DFT results

Compound; Space group; System; Functional; Electron affinity [eV]
hexagonal AgAuBa2Bi2; #187; (11-20) slab, 10.0 Å thick film; DFT (PBE); 3.2
AlBN2; P3m1; (11-20) surface, 7.1 Å film; HSEsol; 2.1